DFT results

r2SCAN+rVV10 on rescaled rev-vdW-DF2 geometries gives a single Al_Si defect 4.6 Å beneath the Si-terminated NiSi2(111) surface (remark: the same calculation in rev-vdW-DF2 missed its lab check on pure metals) a substitution energy (Al taken from solid Al, Si returned to solid Si) of -0.85 eV.
r2SCAN on HSE06 geometries predicts that a vacancy of Ga next to a vacancy of P in zinc-blende GaP in F-43m (charge -3, spin 1/2, about Cs symmetry, nucleus: Ga with 3 P at 2.39 to 2.41 Å, with the most spin) has a net spin on the atom (in its Voronoi cell) of 0.406 electrons.
r2SCAN-D4//ωB97X-D3(BJ) gives the gas-phase dissociative electron attachment e⁻ + MoCl5(NHMe) → MoCl4(NHMe)⁻ + Cl (remark: not checked against measurements) a thermochemical threshold energy at 0 K of -1.73 eV.
r2SCAN-D4//ωB97X-D3(BJ) gives gaseous PbH4 (name: lead tetrahydride) (remark: not checked against measurements; the ion is at best metastable) an adiabatic electron affinity of 0.15 eV and an anion vertical detachment energy of 1.46 eV.